Calculations on the reaction O-H* + Ir(acac)3 → O-Ir(acac)2* + Hacac (Ir(acac)3 = tris(acetylacetonato)iridium) at a full inhibitor layer of (dimethylamino)trimethylsilane (bound by SiMe3(NMe2) + H* → SiC3H9* + C2H7N; 2.8 per nm²), less one molecule per cell, on amorphous SiO2 with 4.1 OH/nm² (1.45 nm² slab cell, gas phase at 10 Pa) with transition-state theory on r2SCAN+rVV10 (remark: not checked against measurements; from a constrained structure, not a true saddle; one patch of a glass that a learned potential made; the slab has a lower form; the top may be a constrained point on the way into the layer; with estimated vibrations) yield a log10 of the net rate per site in s⁻¹, ignoring competing reactions (150 °C) of -14.7, a log10 of the net rate per site in s⁻¹, ignoring competing reactions (250 °C) of -12.0 and a log10 of the net rate per site in s⁻¹, ignoring competing reactions (350 °C) of -10.6. Calculations on the reaction [C8H17O3P]H* + Hf(NMe2)4 → [C8H17O3P]Hf(NMe2)3* + HNMe2 (Hf(NMe2)4 = tetrakis(dimethylamido)hafnium) at a full inhibitor layer of octylphosphonic acid (bound by OctPO3H2 + OH* → PC8H17O3* + H* + H2O; 5.0 per nm²), less one molecule per cell, on amorphous HfO2 with 6.7 OH/nm² (1.19 nm² slab cell, gas phase at 10 Pa) with transition-state theory on rev-vdW-DF2//r2SCAN+rVV10 (remark: not checked against measurements; from a constrained structure, not a true saddle; one patch of a glass that a learned potential made; the final products' energy is unknown; the reference layer relaxed to a lower form; with estimated vibrations) yield a log10 of the net rate per site in s⁻¹, ignoring competing reactions (150 °C) of -59.2, a log10 of the net rate per site in s⁻¹, ignoring competing reactions (250 °C) of -49.4 and a log10 of the net rate per site in s⁻¹, ignoring competing reactions (350 °C) of -42.7.